(101) face of α-cristobalite (SiO₂) bearing 4.9 single silanols (≡Si–OH) per square nanometre, reaction O-InMe2* + N2O → O-InMe(OMe)* + N2 (oxidant's insertion; following O-H* + InMe3 → O-InMe2* + CH4; the grafted In is bonded to one O and one OH of the surface), periodic cell with a 1.63 nm² cross section | rev-vdW-DF2//r²SCAN+rVV10 (remark: not checked against measurements) | activation barrier (from the adsorbed state): 1.89 eV | transition-state energy (relative to the separated reactants): 1.68 eV | reverse barrier (from the adsorbed products): 4.28 eV | overall barrier (largest rise from any state to a later one, desorption included): 1.89 eV